Simulation summary

When Rh2Al8Ge in C2/m is calculated with r²SCAN, the shear modulus is 63.0 GPa, the Young's modulus is 161 GPa, the Poisson ratio is 0.28, the density is 4.82 g/cm³, the hydrostatic bulk modulus is 120 GPa and the universal anisotropy index is 0.35.
When GdPtAs in P63/mmc is calculated with r²SCAN, the net moment is 2.36 μB per atom.
We ran r²SCAN on Ca5NbN5 in No. 8 and found that its electrons per atom (filled shells, Nb 4d) is 3.1, its band centre from the valence band top (filled shells, Nb 4d) is -2.93 eV, its electrons per atom (filled shells, N 2p) is 4.6 and its band centre from the valence band top (filled shells, N 2p) is -1.67 eV.
We ran HSE on SrCu2F11 in No. 140 and found that its calculated band gap is 2.44 eV.
When CsBaVS4 in No. 11 is calculated with r2SCAN+rVV10, the electron density of states mass is 4.8 m_e, the effective density of conduction states at 300 K is 2.6e+20 per cm³, the distance to the next conduction band is 0.00 eV, the hole mass is 1.5 m_e, the hole density of states mass is 2.6 m_e and the effective density of valence states at 300 K is 1.1e+20 per cm³.
We ran r²SCAN on La4Pt7 in No. 21 and found that its permittivity at 633 nm (ε1) is 6.3 and its permittivity at 633 nm (ε2) is 13.
We ran r²SCAN on YMgO in No. 64 and found that its elastic constant (C44) is 46.8 GPa, its elastic constant (C55) is 7.8 GPa and its elastic constant (C66) is 7.2 GPa.
We ran r²SCAN on Sr3Pd2Ag2Ge4 in No. 71 and found that its mean Bader basin volume (Sr) is 19.5 Å³, its mean Bader basin volume (Pd) is 21.2 Å³, its mean Bader basin volume (Ag) is 27.4 Å³ and its mean Bader basin volume (Ge) is 24.3 Å³.